Calculated properties

VTlK2Se4 (I-42m), under 0.5 GPa pressure by DFT (PBEsol) (remark: doubtful) => static dielectric constant 14.4
InRb2CsBr3Cl (Pm) by r2SCAN meta-GGA => mean distance from Br to its 6 nearest neighbours 3.468 Å, mean distance from Cl to its 6 nearest neighbours 3.401 Å
Ga5In2P3Sb4 (R3m) by PET-OMat-S (machine-learned potential) => volume 27.6 Å³/atom
Ca2O2Cl3 (C2/m), -3% uniaxial strain along [100] by r2SCAN meta-GGA => volume 21.5 Å³/atom